At the r²SCAN level, PbSn3SSe2Te in I4/mmm (remark: doubtful: the cell and its end members may not have kept one structure) shows a formation energy referenced to the P4/mmm phases of Sn4SSe2Te and Pb4SSe2Te of 1.486 meV/atom. At the PET-MAD-S 1.6 (machine-learned potential) level, Pb7SnS2Se4Te2 in I4/mmm (remark: doubtful: the cell and its end members may not have kept one structure) shows a formation energy referenced to the P4/mmm phases of Sn4SSe2Te and Pb4SSe2Te of 8.087 meV/atom.